First-principles data

Ti$_{2}$NiRh$_{5}$ (Pbam)
functional: r2SCAN
volume: 14 Å³ per atom

C$_{17}$H$_{18}$O$_{4}$S (P2$_{1}$)
functional: r2SCAN+rVV10
volume: 9 Å³ per atom

KZn₃F₉ (P6/mmm)
functional: r2SCAN
volume: 14 Å³ per atom

Na2CdSiO4 (I-4)
functional: r2SCAN
volume: 14 Å³ per atom